First-principles data

At the RPBE at r2SCAN's lattice level, the Cu-Si pair (Cu(Zn)–Si(Zn)) in ZnO (charge +1, C1 symmetry) shows a mean Si–O distance (defect Si to 4 O neighbours) of 1.665 Å.
According to RPBE at r2SCAN's lattice, the Ga-Si pair (Ga(Zr)–Si(Zr)) in baddeleyite (ZrO2) (charge -1, C1 symmetry) has a mean Si–O distance (defect Si to 4 O neighbours) of 1.674 Å.
At the PBEsol at r2SCAN's lattice level, the Si-W pair (Si(Hf)–W(Hf)) in HfZrO4 [Pc, monoclinic] (polar orthorhombic phase, Hf and Zr in alternate (001) planes, charge +2, C1 symmetry) shows a mean Si–O distance over 4 neighbors of the defect Si atom in a 96-site cell with one k-point of 1.677 Å.
According to HSE06 at r2SCAN's lattice, the Hf-Si pair (Hf(Ge)–Si(Ge)) in hexagonal GeO2 (charge 0, C1 symmetry) has a mean Si–O distance (defect Si to 4 O neighbours) of 1.619 Å.